Calculated properties

[r2SCAN+rVV10] (10-10)-oriented GaN with one Ga–NH2 bond per surface Ga and one N–H bond per surface N, etch step *Ga + *NH2 + HF(g) + H2O(g) → *Ga-F + H2O(g) + NH3(g) (HF turning NH2 into NH3, with H2O as the proton's relay), computational cell spanning 0.99 nm² in the surface plane: highest occupied orbital energy of the initial slab on the absolute vacuum scale = -5.09 eV, slab conduction band minimum (CBM) including surface states, relative to vacuum, before reaction = -2.53 eV, position of the slab's highest occupied electronic level after the step and loss of any gaseous product (vacuum level set to zero) = -5.34 eV, lowest unoccupied energy level of the slab relative to vacuum after the reaction step and removal of any gaseous product = -2.78 eV
[r2SCAN+rVV10] H-Ge(111) surface with each top Ge atom singly terminated, etch step (*Ge)SiH(OH)2 + HCl(g) → *GeH + SiHCl(OH)2(g) (HCl breaking the last Si-Ge back bond), computational cell spanning 1.25 nm² in the surface plane (remark: its k-points omit Γ, so the gap may be too wide): highest occupied orbital energy of the initial slab on the absolute vacuum scale = -5.02 eV, slab conduction band minimum (CBM) including surface states, relative to vacuum, before reaction = -3.53 eV, position of the slab's highest occupied electronic level after the step and loss of any gaseous product (vacuum level set to zero) = -4.69 eV
[r2SCAN+rVV10] amorphous SiO2 with a surface F coverage of 4.1 nm⁻², etch step (*O)3SiF + CH3F(g) → (*O)2SiF2 + *OCH3 (CH3F breaking the Si-O back bond), at the silicon atom that originally has one 1.56 Å Si-F bond and 1.61, 1.62 and 1.64 Å Si-O bonds, losing the 1.61 Å bond, 1.45 nm² per cell (remark: one edge is a state of the slab's back; one patch of a glass that a learned potential made; one site of one small amorphous model; the surface is metastable, as it has a lower form): highest occupied orbital energy of the initial slab on the absolute vacuum scale = -8.84 eV, slab conduction band minimum (CBM) including surface states, relative to vacuum, before reaction = -2.35 eV
[r2SCAN+rVV10] clean (10-10) facet of AlN, etch step *AlCl + Cl2(g) → *AlCl-Cl + Cl (on 1 Al), where Cl is shared with Al (Cl2 splitting its Cl-Cl bond; once the site has reacted with 1 Cl2), computational cell spanning 0.93 nm² in the surface plane: highest occupied orbital energy of the initial slab on the absolute vacuum scale = -6.11 eV, slab conduction band minimum (CBM) including surface states, relative to vacuum, before reaction = -3.40 eV
[r2SCAN+rVV10] β-Si3N4(0001) with a mixed termination of 6.0 NH and 6.0 Cl per nm², etch step (*N)2(*NH)SiCl + HCl(g) → (*N)(*NH)SiCl2 + *NH (HCl breaking the Si-N back bond (to *N)), computational cell spanning 1.50 nm² in the surface plane (remark: one edge is a state of the slab's back): highest occupied orbital energy of the initial slab on the absolute vacuum scale = -6.42 eV, slab conduction band minimum (CBM) including surface states, relative to vacuum, before reaction = -1.85 eV
[r2SCAN+rVV10] amorphous Si2N2O with 1.7 NH2, 3.4 OH and 3.4 NH per nm², etch step (*N)(*O)2Si(OH) + H2O(g) + H2O(g) → (*O)2Si(OH)2 + *NH + H2O(g) (H2O breaking the Si-N back bond, with a second H2O as the proton's relay), at the Si that starts bonded to O at 1.62, O at 1.63, O at 1.63 and N at 1.71 Å, whose 1.71 Å bond breaks, 1.18 nm² cell (remark: its edge-sharing tetrahedra may be unusually reactive; one patch of a glass that a learned potential made; one site of one small amorphous model; the surface is metastable, as it has a lower form): position of the slab's highest occupied electronic level after the step and loss of any gaseous product (vacuum level set to zero) = -5.54 eV, lowest unoccupied energy level of the slab relative to vacuum after the reaction step and removal of any gaseous product = -1.13 eV, Δμ per cell along the outward normal (final minus initial surface, any gaseous product removed) = 0.14 e Å
[r2SCAN+rVV10] Si(111) slab whose topmost Si atoms each carry one H, reaction Si-H* + SiH(NMe2)3 → Si-SiH(NMe2)2* + HNMe2 (ligand exchange on a hydrogen-ended surface), calculated in a cell of 1.15 square nanometers (remark: its k-points omit Γ, so the gap may be too wide): top of the slab's occupied states referenced to vacuum before the step = -5.05 eV, lowest unoccupied orbital energy of the unreacted slab on the vacuum scale = -3.62 eV, ε_HOMO of the product slab relative to the vacuum level after removal of any volatile product = -4.52 eV, slab LUMO energy relative to vacuum after the reaction step (any gaseous product removed) = -3.09 eV
[r2SCAN+rVV10] hydroxylated HfO2(-111) of the monoclinic phase, with 2.3 terminal and 2.3 bridging OH groups per nm², reaction OH* + tBuOH → OtBu* + H2O (surface group's replacement), calculated in a cell of 1.31 square nanometers: ε_HOMO of the product slab relative to the vacuum level after removal of any volatile product = -6.12 eV, slab LUMO energy relative to vacuum after the reaction step (any gaseous product removed) = -2.03 eV, Δμ_z per cell (z outward, surface after the step minus surface before, any gaseous product removed) = 0.10 e Å
[r2SCAN+rVV10] clean (0001) face of α-phase Al2O3, etch step COF2(g) → COF (on 1 Al and 1 O) + F (on 1 Al), with the surface's Al-Al, Al-O and Al-O parted (COF2 breaking its C-F bond), computational cell spanning 1.37 nm² in the surface plane: highest occupied orbital energy of the initial slab on the absolute vacuum scale = -6.70 eV, slab conduction band minimum (CBM) including surface states, relative to vacuum, before reaction = -1.34 eV, change in surface-normal dipole per cell at the TS vs. the pre-reaction surface (outward positive) = 0.00 e Å
[r2SCAN+rVV10] bare GeO2 rutile (110), etch step NF3(g) → F (on 1 Ge) + NF2 (on 1 O) (NF3 breaking its N-F bond), computational cell spanning 1.07 nm² in the surface plane (remark: sensitive to the slab's thickness): highest occupied orbital energy of the initial slab on the absolute vacuum scale = -8.28 eV, slab conduction band minimum (CBM) including surface states, relative to vacuum, before reaction = -6.02 eV, change in surface-normal dipole per cell at the TS vs. the pre-reaction surface (outward positive) = 0.51 e Å